Calculated properties

Q: What does DFT-r2SCAN give for BeSeO$_{3}$ (space group Pbca)?
A: The ΔE(VB1–VB2) is 0.00 eV.

Task: estimate the r2SCAN+rVV10 result for Rb$_{3}$SmHo$_{2}$Te$_{6}$ (space group C2/m).
Answer: ΔE(VB1–VB2) 0.00 eV

Task: estimate the r2SCAN+rVV10 result for Ag$_{2}$HgICl$_{3}$ (space group Cm).
Answer: ΔE(VB1–VB2) 0.12 eV

Task: estimate the DFT-r2SCAN result for Cs3IO5 (space group Cmcm).
Answer: ΔE(VB1–VB2) 0.00 eV